r2SCAN+U predicts that gallium vanadium oxide (GaV₂O₆) (Cm, #8) has a computed band gap of 0.6 eV.